crystal; symmetry; system; method; remark; result
amorphous phase of In-Ga-Zn-O with 3:2:1 cation stoichiometry; -; "H atom (of a hydroxyl; nearest O at 0.992 and 1.71 Å; its O has In at 2.17 Å (which has 6 O), In at 2.19 Å (6 O), In at 2.34 Å (5 O)) at interstitial H (charge -1; as a hydroxyl; nearest metals In at 2.5 Å, In at 2.6 Å, Ga at 2.6 Å, In at 2.6 Å and In at 2.8 Å)"; HSE06 on r2SCAN geometries; "such values missed their lab check, which had only other elements; a learned potential made the glass; it may ionize in a larger cell; metals trap two of the electrons, and in HSE06 such forms are almost never as stable as charge +1"; "C_Q (e²qQ/h) of ²H 0.208 MHz; electric field gradient asymmetry parameter 0.05"
Si-rich a-SiN:H with 13 at.% H (Si52N56H16 model); -; one NH3 molecule, at one cell's lowest site, centred 2.3 Å from the nearest atom of the undisturbed glass, closest contact H to H 1.85 Å, at rest; r2SCAN+rVV10; "the glass is a bond-switching model; for the intact gas, which may also react with the glass"; "net Bader charge on the molecule -0.04 e; maximum intramolecular bond distance 1.028 Å; maximum displacement magnitude among the glass matrix atoms 0.26 Å; host strain energy 0.84 eV"
cubic scandium oxide; Ia-3; aluminum-hydrogen pair (Al_Sc–H_i), charge +1, on the Sc site with 6 O at 2.12 Å, atom: Al with 6 O at 1.88 to 2.06 Å, part of the defect; PBEsol ΔSCF on r2SCAN geometries; such values missed their lab check, which had only other elements; Al 2p core-level shift with respect to Al_Sc in the 0 charge state 0.30 eV
clean RuAl(110); -; Co atom (bonded to 4 C and Co, and to 2 Al of the surface) of intact adsorbed dicobalt hexacarbonyl tert-butylacetylene, coverage 1.00 per nm²; RPBE ΔSCF on r2SCAN+rVV10 geometries; "its lab check passed, but had no case like this; partly dissociated, with a bond stretched by over 18%; its calibration, in a metal, may not carry over; at best metastable, as a reacted form is lower; less sure for a transition metal in a compound"; binding energy of the Co 2p3/2 photoemission line (zero at the Fermi level, calibrated using one measured line) 778.90 eV
first intermediate in the aqueous cleavage of the Ge-Ge bond of Ge(GeH3)(OH)2-GeH3 (a cluster model of germanium) by HF2⁻; -; "6 further explicit waters, etchant at 1 mol/L, associative path; at this point: adduct"; ωB97M-V/SMD//B3LYP-D4; -; "Ge-Ge Wiberg bond order (bond to the leaving group) 0.94; central Ge atomic charge (IAO) 0.91 e; leaving-germanium IAO charge 0.28 e; Wiberg bond index of the newly formed Ge–F bond 0.24"
adsorbate-free W (110) facet; -; C atom (bonded to O and Ru, and to 2 W of the surface) of intact adsorbed RuCpEt(CO)2, coverage 0.88 per nm²; r2SCAN+rVV10; -; "C-O bond distance 1.28 Å; C-Ru bond distance 2.13 Å; shortest C–W bond length to the surface 2.06 Å; C-W bond length to surface (max) 2.22 Å; vertical distance above the highest heavy atom of the adsorbate-free surface 1.7 Å"
gallium nitride; -; boron-vacancy pair (B_Ga–V_N), net spin 0 μB at charge +3 and 1 μB at charge +2; HISS; "one charge is never the lowest (negative U); such values missed their lab check"; luminescence band width at 0 K for capture of an electron by the defect with charge +3 0.42 eV
heavily F-doped In2O3 (Ia-3) with 1.04% substitution on the O sublattice (4.8×10²⁰ cm⁻³); -; periodic array of neutral dopants, at the undoped r2SCAN lattice, no spin-orbit coupling; TASK on r2SCAN geometries; the same calculation in HSE06 missed its lab check; "Fermi level position above the VBM 3.381 eV; upward shift of the absorption onset energy 0.725 eV; conduction-electron optical mass m_opt 0.346 m_0; intraband plasma frequency 1.38 eV"
In-Zn-O in the amorphous phase (In:Zn at. ratio 1:2); -; "In atom (bonded to 4 O and 1 H; to 4 O without the defect; 1.87 Å from the defect) at an O vacancy holding one H (charge +1; as H on metal; the missing O was bonded to 1 In and 3 Zn; nearest metals Zn at 1.7 Å, In at 1.9 Å, Zn at 2.2 Å, Zn at 2.7 Å and In at 3.3 Å)"; r²SCAN; "such values missed their lab check, which had only other elements; a learned potential made the glass"; "quadrupole coupling constant C_Q of ¹¹⁵In -188 MHz; electric field gradient asymmetry parameter 0.77"
H-decorated O vacancy near the interface of amorphous Hf0.5Zr0.5O2 on amorphous SiO2; -; 0.3 Å into the amorphous Hf0.5Zr0.5O2 from interface 1; HISS; "one site in one model; a lower structure may be missing; the passivant doesn't stay bonded at the defect; includes a wider rearrangement of the stack; not checked against measurements"; defect passivation energy, H2 molecule reference, mid-gap Fermi level of amorphous Hf0.5Zr0.5O2 (negative = energy released) -0.50 eV
Si0.5Ge0.5(100)-(2×1):H (one H per dimer atom); -; etch step H2O2(g) → H2O (near the surface, with no covalent bond to it) + O (on the site's neighbour Ge and a further Ge), with the surface's Ge-Ge parted (the first reaction of H2O2 near the Si-Ge back bond of (*Ge)(*GeH)(*Si)SiH), near the site: one Ge that starts bonded to Si at 2.40, Ge at 2.43, Ge at 2.45 and Ge at 2.45 Å, 1.22 nm² cell; RPBE//r2SCAN+rVV10; "not checked against measurements; a structure isn't fully relaxed; one random arrangement of the alloy"; ΔE_rxn from isolated reactants to product -1.27 eV
crystalline Dy(C5H5)2Cl; -; chain structure, space group P212121, 4 formula units per primitive cell; PBE0-D4//rev-vdW-DF2; "the same calculation in rev-vdW-DF2 missed its lab check on differences between like compounds; melting and decomposition are ignored; this method overstates metal-organics' vapor pressures, on average over tenfold; a very soft mode may overstate the entropy and pressure"; "log10 of the 25 °C saturation vapor pressure in Pa -4.8; log10 of the 175 °C saturation vapor pressure in Pa 2.7; log10 of the 225 °C saturation vapor pressure in Pa 4.1; log10 of the 275 °C saturation vapor pressure in Pa 5.3; sublimation temperature at 1 Torr vapor pressure 432 K"
gaseous Si(CF3)4; -; name: tetrakis(trifluoromethyl)silane; binary-encounter-Bethe (BEB) theory on Hartree-Fock orbitals with an ωB97M-V threshold; "this method missed its lab check; its ionization threshold is unsure"; σ_max (total electron-impact ionization) 18.0 Å²
B_i migration along the (113) twin boundary of C54-phase TiSi2; -; with a the shortest axis and c the longest; r²SCAN; not checked against measurements; segregation energy relative to the same defect in bulk TiSi2 (negative = favourable) -0.74 eV
rhombohedral perovskite lanthanum aluminate; -; vanadium atom occupying an aluminum lattice site, charge +2, atom: Al with 6 O at 1.87 to 1.98 Å, 3.8 Å from the defect; PBEsol ΔSCF on r2SCAN geometries; such values missed their lab check, which had only other elements; ΔBE(Al 2p) vs. defect-free bulk 0.25 eV
Si-N bond breaking in silicon nitride (modeled by the cluster Si(NHSiH3)F2-NHSiH3) by an aqueous etchant of HF plus HCl; -; 3 further explicit waters, etchant at 1 mol/L, its parts already together, associative path; LC-ωPBE-D3(BJ)/SMD//B3LYP-D4; "this method missed its lab check; the change with temperature is unreliable; ωB97M-V's Si-N barriers are far below those from measured etch rates"; common logarithm of the transition-state theory (TST) rate per bond per second with 1 molar pre-associated etchant at 80 °C 4.0